compound  system  functional  remark  ¹⁷O NMR quadrupolar coupling parameter C_Q [MHz]
amorphous InGaZnO₄ generated with a cooling rate of 270 K/ps  O atom (bonded to 2 In and 1 Zn at 1.91 to 2.17 Å), pristine structure from quench run 8  r2SCAN with semicore states  such values missed their lab check; a learned potential made the glass  -3.54